formula	symmetry	method	volume per atom [Å³ per atom]
Re3B4	P6_3/mmc, hexagonal	r2SCAN	9.9
SrHfTeO6	P312, trigonal	PBE0	14.8